- monoclinic ordered Ga0.5Al0.5N (Cm), boron-for-gallium substitution (B_{Ga}) (site 1 of 2), 1-in-8 replacement: PBE (remark: doubtful) energy of substitution 0.55 eV
- In3GaP3As (Cm), Cd substituting for In (site 2 of 3), 1 in 12: PBEsol energy of substitution 0.84 eV